Calculated properties

We ran SevenNet-0 (machine-learned potential) on ordered Ta₀.₅Nb₀.₅N (P6̄2m) and found that its shear modulus (Hill average) is 151.8 GPa, its Young's modulus (Hill average) is 394.4 GPa, its elastic constant C11 is 476.3 GPa, its elastic constant C12 is 216.1 GPa, its elastic constant C13 is 214.0 GPa and its elastic constant C33 is 758.4 GPa.